{"formula": "Zr5NbC5", "sg": "C2/m", "case": "(20-1) surface, ending in Zr3C2 over Zr", "xc": "DFT (r2SCAN)", "work function [eV]": 3.43}
{"formula": "Sc5SeS4", "sg": "Immm", "case": "(011) surface, ending in Se over Sc", "xc": "DFT (r2SCAN)", "work function [eV]": 3.75}
{"formula": "Ti10Si7(0001)", "sg": "P-31m", "case": "outermost layer 2 Ti, subsurface 3 Ti", "xc": "DFT (r2SCAN)", "work function [eV]": 3.20}
{"formula": "Ba3Zn4Si2(20-1)", "sg": "C2/m", "case": "outermost layer half a layer of Zn, subsurface Zn", "xc": "DFT (r2SCAN)", "work function [eV]": 3.16}